First-principles data

InGaZnO$_{4}$ in the amorphous state, O atom (neighbours Ga at 1.86 Å (which has 4 O), In at 2.15 Å (6 O), In at 2.16 Å (5 O); 2.57 Å from the defect) at interstitial H (charge -1; as H on metal; nearest metals Zn at 1.7 Å, Ga at 1.7 Å, Ga at 3.1 Å, In at 3.4 Å and In at 3.4 Å)
functional: r2SCAN
remark: not checked against measurements; a learned potential made the glass; usually not the lowest form at this charge; includes a lasting rearrangement of the glass; without the cell's charged background, about 0.2 eV higher per unit of positive charge; with the core hole its sign may differ
initial-state chemical shift of the O 1s binding energy from its mean in the defect-free film: -0.22 eV
initial-state ΔBE(O 1s) vs. the same atom without the defect: -0.75 eV

monoclinic AlCu in C2/m, point defect V$_\text{Al}$, unit cell angle β = 125°
functional: r2SCAN
remark: not checked against measurements; its lowest form is Cu vacancy plus Cu on Al's site; the path runs obliquely to this direction
pressure derivative of the migration enthalpy, ∂H$_{m}$/∂p, for hops along c: 4.9 Å³
attempt frequency ν* along the c axis (Vineyard): 7.6 THz
magnitude of the imaginary frequency at the saddle point along c: 3.6 THz

the reaction MoHCp(CO)3(g) + 1/2 (CH3)2NNH2(g) → Mo(s) + CpH(g) + 1/4 CH2CHCCH(g) + 1/2 CH3NCH2(g) + 3/2 CO2(g) + 1/2 HCN(g)
functional: ωB97M-V with measured sublimation enthalpies
remark: this method missed its lab check
298 K reaction enthalpy: -0.16 eV

single Ru adatom on Mo-substituted W(110) (Mo in 1/4 of the top layer)
functional: transition-state theory on PBEsol with r²SCAN+rVV10's prefactor
remark: not checked against measurements; the added element's arrangement is assumed
rate constant k$_{hop}$(25 °C) per path, easiest direction: 7.2e-05 s⁻¹
rate constant k$_{hop}$(100 °C) per path, easiest direction: 0.15 s⁻¹
rate constant k$_{hop}$(250 °C) per path, easiest direction: 860 s⁻¹
rate constant k$_{hop}$(400 °C) per path, easiest direction: 110000 s⁻¹